Computed values

amorphous InGaZnO4 surface model (OH coverage = 6.9 nm⁻²), band of the O-H stretch of weakly hydrogen-bonded OH bonded to Ga and In (one mode per cell) at the reacting site before the step O-H* + O-Si(SiCl3)Cl2* → (O)2Si(SiCl3)Cl* + HCl (earlier: Si2Cl6 binds at O-H and loses Cl as HCl; SiCl3 = trichlorosilyl), supercell cross-section 1.2 nm² by rev-vdW-DF2 (remark: not checked against measurements; one small patch, and a learned potential made the glass) → IR intensity per cell with the field normal to the surface 47 km/mol
hydroxyl-terminated monoclinic HfO2(-111) with 2.3 terminal and 2.3 bridged OH per nm², band of the bend of OH bonded to Al and Hf (the higher in wavenumber of 2 such; one mode per cell) at the reacting site after the step O-H* + AlMe3 → O-AlMe2* + CH4, supercell cross-section 1.3 nm² by rev-vdW-DF2 (remark: not checked against measurements; the product may have lower forms) → IR intensity per cell with the field normal to the surface 72 km/mol